First-principles data

Formula & Space group & Case & Functional & Remark & Result \\
\hline
gaseous GeOI2 & - & name: diiodooxogermanium & B2GP-PLYP-D3(BJ)//ωB97X-D3(BJ) & - & IP_vert 10.04 eV \\
gas-phase reaction AlCl3(SMe2) → AlCl3 + Me2S & - & - & CCSD(T)//PBE0-D3(BJ) & - & bond dissociation enthalpy, ΔH_298 119.0 kJ mol⁻¹ \\
interstitial hydrogen in amorphous InGaZnO$_4$ quenched at 270 K/ps & - & realization no. 1 of the 168-atom cell, electron chemical potential at the CBM, atomic reference ½H$_2$ & DFT-HSE06 & a learned potential made the glass; the activation energy is too high, to judge by measurements & ΔE$_f$(min) + ΔE$_m$(long-range) for charge state +1 0.50 eV \\
wurtzite GaN with Zn on 12.5% of the cation sites and W on 4.17% of the cation sites & - & stress-free, one quasi-random Ga40Zn6W2N48 cell & r²SCAN+rVV10 & - & cell volume per cation 23.05 Å3; ratio of lattice constants c/a 1.623; average internal cell parameter u, in units of c 0.3780 \\
S substituting for Al at the metastable form of the coincidence interface of Al-terminated θ-CuAl2(001) with N-terminated WC-type TaN(0001) & - & most stable site, one solute atom per 1.08 nm², matched at 3:15 surface cells, rotated by 15°, TaN strained by 0.1% and -3.7% & DFT-r2SCAN & an idealized interface, with no sites tried inside the TaN; the clean interface may be only metastable; a lower structure may exist & minimum S-Al distance from the solute 2.32 angstrom; minimum S-Cu distance from the solute 2.34 angstrom; minimum S-N distance from the solute 3.13 angstrom; site volume of the S solute from Voronoi tessellation 15.7 Å3 \\
gaseous SiHClBr2 & - & name: dibromochlorosilane & ωB97M-V//ωB97X-D3(BJ) & - & ΔE for cation relaxation from the neutral equilibrium structure -0.59 eV \\
extra O atom at an interstitial site near the amorphous HfO$_2$/amorphous SiO$_2$ interface & - & host a-HfO$_2$, depth from interface 2: 0.3 Å, bonded neighbors: 2 O at q = +2, 1 Hf and 1 Si at q = -2, Fermi level: VBM of a-HfO$_2$, reservoir: O$_2$ molecules & DFT-r2SCAN & one site in one model; includes a wider rearrangement of the stack; not converged with the cell's size; its depth differs with its charge; not checked against measurements & ΔH$_f$ (q = -2) 2.13 eV \\
clean Mo(110) & - & C atom (bonded to 3 H and C; C-C 1.53 Å) of intact adsorbed ZnEt2, areal coverage of 0.89 per square nanometer & r²SCAN ΔSCF on r²SCAN+rVV10 geometries & not checked against measurements; at best metastable, as a reacted form is lower & initial-state part of the C 1s shift (relative to C bonded to 3 H and C in gaseous ZnEt2, after adding the adsorbate-free surface's work function) 0.57 eV \\
S at the Σ9 (114)[1-10] symmetric tilt grain boundary in fcc Rh & - & one solute atom per 1.23 nm² & DFT-PBEsol & the same calculation in r2SCAN missed its lab check & lowest segregation energy, referenced to a substitutional site in bulk Rh (negative values favour segregation) -0.95 eV \\
the (10-11)[1-210] symmetric tilt grain boundary in hcp Os & - & - & DFT-r2SCAN & this method missed its lab check & σ$_{GB}$ (grain boundary energy) 0.770 J/m²; excess volume per unit area 0.06 angstrom \\
ReBe2 & P63/mmc & - & DFT-r2SCAN & not checked against measurements & aa component of the squared intraband plasma frequency, (ħω_p,aa)² 28.4 eV²; squared Drude plasma frequency (ħω_p)² along c 43.3 eV² \\
CH$_3$C(CH$_2$)N* → CH$_2$C(CH$_2$)N* + H* on the Al-terminated θ-CuAl$_2$(001) surface & - & - & rev-vdW-DF2 & the surface itself rearranges & d$_{TS}$(C-H), breaking bond 1.76 angstrom; magnitude of the imaginary frequency at the transition state in the rigid-slab approximation 529 cm⁻¹; net QTAIM charge on the adsorbate in the transition state -2.50 e; ZPVE correction to the forward barrier height -0.18 eV \\